With PBE+D3(BJ), we obtain for Mo2Se3Te (No. 25) (-0.75% (010) biaxial strain) a longest Se–neighbour distance in the first coordination sphere of 2.537 Å and a lattice strain Δd/d0 of the (010) planes of 0.346 %. With r2SCAN, we obtain for BiSb3Se2Te4 (No. 44) (external pressure of 1.5 GPa) a longest Se–neighbour distance in the first coordination sphere of 3.156 Å and a (V − V0)/V0 of -3.490 %. With r²SCAN+D3(BJ), we obtain for copper diselenite (CuSe2O5) (No. 15) (-0.75% (010) biaxial strain) (remark: not the ground state) a longest Se–neighbour distance in the first coordination sphere of 1.835 Å and a lattice strain Δd/d0 of the (010) planes of 0.627 %. With PBE, we obtain for Al2SeS (No. 31) (+0.8% [100] uniaxial strain) a longest Se–neighbour distance in the first coordination sphere of 2.465 Å and a strain averaged over the two transverse directions of -0.167 %. Calculations on MoReS3Se (Pmm2) (-0.8% biaxial strain in the (010) plane) with rev-vdW-DF2 yield a longest Se–neighbour distance in the first coordination sphere of 2.551 Å and a lattice strain Δd/d0 of the (010) planes of 0.551 %. With PBEsol, we obtain for Te5Se7 (No. 1) (+2% (001) biaxial strain) a longest Se–neighbour distance in the first coordination sphere of 2.699 Å and a lattice strain Δd/d0 of the (001) planes of -2.499 %. Calculations on Nb2Se3 (No. 11) (+2.4% [100] uniaxial strain) with PBE yield a longest Se–neighbour distance in the first coordination sphere of 3.102 Å and a strain averaged over the two transverse directions of -0.460 %. Calculations on Cd5S4Se (No. 44) (+2.4% [001] uniaxial strain) with PBEsol yield a longest Se–neighbour distance in the first coordination sphere of 2.630 Å and a strain averaged over the two transverse directions of -1.009 %. Calculations on Ge2Bi2SeTe4 (No. 8) (+1% (001) biaxial strain) with PBEsol yield a longest Se–neighbour distance in the first coordination sphere of 3.056 Å and a lattice strain Δd/d0 of the (001) planes of -0.378 %. With r2SCAN, we obtain for HfZrSe4 (No. 11) (-2% [100] uniaxial strain) a longest Se–neighbour distance in the first coordination sphere of 2.995 Å and a strain averaged over the two transverse directions of 0.614 %. Calculations on GeSc2SeTe3 (No. 44) (external pressure of 0.5 GPa) with r2SCAN yield a longest Se–neighbour distance in the first coordination sphere of 2.899 Å and a (V − V0)/V0 of -1.296 %. With PBEsol, we obtain for Te2Se7 (No. 1) (external pressure of 1 GPa) a longest Se–neighbour distance in the first coordination sphere of 2.659 Å and a (V − V0)/V0 of -3.240 %. Calculations on Pb2Sn8Se5Te5 (No. 8) (-0.8% (001) biaxial strain) with r2SCAN yield a longest Se–neighbour distance in the first coordination sphere of 3.478 Å and a lattice strain Δd/d0 of the (001) planes of 0.784 %. With r²SCAN+rVV10, we obtain for HfPtSe4 (C2/m) (-1% biaxial strain in the (100) plane) a longest Se–neighbour distance in the first coordination sphere of 2.661 Å and a lattice strain Δd/d0 of the (100) planes of 0.871 %. With r2SCAN, we obtain for Pd3Nb2Se8 (No. 55) (-1% (001) biaxial strain) a longest Se–neighbour distance in the first coordination sphere of 2.635 Å and a lattice strain Δd/d0 of the (001) planes of 0.221 %. Calculations on PbGeSSe (No. 6) (+2.4% (001) biaxial strain) with rev-vdW-DF2 yield a longest Se–neighbour distance in the first coordination sphere of 3.214 Å and a lattice strain Δd/d0 of the (001) planes of -1.170 %.